Calculated properties

crystal, symmetry, theory, unscreened plasma frequency [eV], √⟨v_F²⟩ [×10⁵ m/s], λ × ρ_0 [×10⁻¹⁶ Ω m²], minimum plasma energy ħω_p [eV], maximum plasma energy ħω_p [eV], ρ_0λ along the best axis [×10⁻¹⁶ Ω m²]
YZnSn, P6₃/mmc, r²SCAN, 2.21, 5.32, 55.9, 1.71, 2.42, 48.0
La₃CoIn₃Si₂, P6̄2m, r²SCAN, 2.01, 3.48, 45.0, 1.84, 2.32, 33.6